With HSE06@PBE, we obtain for Cd2Zn6S6TeSe (space group Pm) a calculated band gap of 1.50 eV. With MACE-MPA-0+D3(BJ) (machine-learned potential), we obtain for BeCd2HgTe4 (space group Pmm2) a shear modulus (Hill average) of 13.94 GPa and a Young's modulus (Hill average) of 37.97 GPa.